ordered AlP₀.₇₅Sb₀.₂₅ (R3m), -1.2% uniaxial strain along [0001]; PBEsol (remark: without LO-TO splitting); highest zone-center phonon frequency: 444 cm-1
Pb3O4 (Pbam); PBEsol; static dielectric constant: 27; vs experiment: Pb3O4 (P42/mbc): static permittivity 17.8 (at 400 MHz)
ScK₂SbTe₃S (Pm), +2.4% uniaxial strain along [001]; r²SCAN+D3(BJ)-ATM; mean electronic relative permittivity: 8.237; long-wavelength refractive index (mean over directions): 2.870
ZnAu₂Ag₃ (P4/mmm); PBEsol; formation energy: 0.0 eV/atom
ordered ZnS₀.₅Se₀.₂₅Te₀.₂₅ (P4mm); PET-MAD-S 1.6 (machine-learned potential) (remark: without LO-TO splitting); highest zone-center phonon frequency: 339 cm-1
NiRhMo₂ (P4/mmm); r²SCAN (remark: without LO-TO splitting); highest zone-center phonon frequency: 218 cm-1
Ni₂RuW (P4/mmm); WC; calculated band gap: 0.0 eV
Pd₅Rh (P4/mmm); rev-vdW-DF2; density of states within about 0.2 eV of the Fermi level: 2.083 states/eV per atom
TiO2(B) (C2/m), +1.5% shear strain between [001] and [010]; PBEsol; lowest optical phonon at the zone centre (negative if imaginary): 120.1 cm⁻¹; mean electronic relative permittivity: 6.076; long-wavelength refractive index (mean over directions): 2.465; vs experiment: unstrained TiO2 (phase not stated): refractive index 2.586; unstrained TiO2 (rutile, P42/mnm): electronic permittivity 7
Ga₃In₃Sb₅P (Cm); r²SCAN; highest zone-centre vibration of the computed cell: 317.8 cm⁻¹; energy of mixing from InGaP2 and InGaSb2 in the Cm structure: 38.02 meV/atom
BaYSe2F (P4/mmm), -3% biaxial strain in the (001) plane, other dimensions held; PBEsol; calculated smallest direct gap: 1.609 eV
Ta₃NaRb₂O₉ (P3̄m1); MACE-MPA-0 (machine-learned potential); shear modulus (Hill average): 113.7 GPa; Young's modulus (Hill average): 281.5 GPa; elastic constant C11: 326.8 GPa; elastic constant C12: 98.42 GPa; elastic constant C13: 114.1 GPa; elastic constant C33: 307.7 GPa
CoIrMnGe (F4̄3m), at 12 GPa; r²SCAN; lowest optical phonon at the zone centre (negative if imaginary): 202.1 cm⁻¹
GaIr₂Sr₂Ge (P4mm); optB88-vdW; lowest optical phonon at the zone centre (negative if imaginary): 90.63 cm⁻¹
AsN (C2/m); rev-vdW-DF2; calculated band gap: 1.6 eV
Al₄Cu₂Ni (I4/mmm); MACE-MPA-0 (machine-learned potential); shear modulus (Hill average): 47.94 GPa; Young's modulus (Hill average): 127.1 GPa; elastic constant C11: 165.6 GPa; elastic constant C12: 99.66 GPa; elastic constant C13: 105.5 GPa; elastic constant C33: 145.7 GPa